{"compound": "PuInK₂Cl₈", "space_group": "P2/m", "method": "r2SCAN+rVV10", "electron effective mass along b [m0]": 28}
{"compound": "NpY₂Li₃Se₆", "space_group": "C2/m", "method": "r²SCAN", "electron effective mass along b [m0]": 0.38, "electron effective mass along a [m0]": 0.38, "m_e* (⊥ ab) [m0]": 0.58}
{"compound": "K₂SnCl₄·H₂O", "space_group": "Pnma", "method": "r²SCAN", "electron effective mass along b [m0]": 0.60, "electron effective mass along a [m0]": 2.5, "electron effective mass along the c axis [m0]": 3.3}
{"compound": "GeSe", "space_group": "R-3m", "method": "r2SCAN+rVV10", "electron effective mass in the ab plane [m0]": 0.24, "electron effective mass along the c axis [m0]": 0.43}
{"compound": "YSbF₈", "space_group": "P2₁/m", "method": "r²SCAN", "electron effective mass along b [m0]": 0.79, "electron effective mass at 19° from the c axis [m0]": 0.93, "effective mass of electrons at an angle of 19° to the normal of the (100) plane [m0]": 1.2}
{"compound": "AuHgSe", "space_group": "C2/m", "method": "r2SCAN+rVV10", "m_e* along [101̄] [m0]": 0.12, "electron effective mass along b [m0]": 0.27, "electron effective mass m_e* at 15° to [101] [m0]": 0.61}
{"compound": "Y₃CeK₄Se₈", "space_group": "R3̄m", "method": "r2SCAN+rVV10", "electron effective mass in the ab plane [m0]": 0.69, "electron effective mass along the c axis [m0]": 0.89}
{"compound": "WHoO₄Cl", "space_group": "C2/m", "method": "r²SCAN", "electron mass 24° off the a-axis [m0]": 1.1, "electron effective mass along b [m0]": 1.3, "electron effective mass at 24° from c* [m0]": 2.0}
{"compound": "CrIn₂F₅", "space_group": "P1̄", "method": "r2SCAN+U", "effective electron mass along a direction 8° from [010] [m0]": 0.68, "electron effective mass m_e* at 23° to [101̄] [m0]": 5.8, "electron effective mass at 17° from c* [m0]": 11}
{"compound": "C7H4OBr2", "space_group": "P21/m", "method": "r2SCAN+rVV10", "effective mass of electrons at an angle of 2° to the normal of the (100) plane [m0]": 2.7, "electron effective mass at 2° from the c axis [m0]": 5.2, "electron effective mass along b [m0]": 5.5}
{"compound": "Y₅O₄F₇", "space_group": "C2", "method": "r²SCAN", "electron effective mass at 11° from c* [m0]": 1.9, "electron effective mass along b [m0]": 1.9, "electron mass 11° off the a-axis [m0]": 2.9}
{"compound": "U₂PaTl₂S₆", "space_group": "C2/m", "method": "r2SCAN+rVV10", "electron effective mass along a [m0]": 1.5, "electron effective mass along b [m0]": 1.6}
{"compound": "W₃Te₂Se₄", "space_group": "P3m1", "method": "r2SCAN+rVV10", "electron effective mass in the ab plane [m0]": 0.32}
{"compound": "Hg2CdS3", "space_group": "Cc", "method": "r2SCAN+rVV10", "electron effective mass at 5° from c* [m0]": 0.058, "electron mass 5° off the a-axis [m0]": 0.059, "electron effective mass along b [m0]": 0.060}
{"compound": "U₂ScTl₃Se₆", "space_group": "C2/m", "method": "r2SCAN+rVV10", "electron effective mass along a [m0]": 0.75, "electron effective mass along b [m0]": 1.0, "m_e* (⊥ ab) [m0]": 6.3}
{"compound": "C10H11N3O5", "space_group": "P-1", "method": "r2SCAN+rVV10", "electron effective mass m_e* at 2° to [11̄0] [m0]": 12}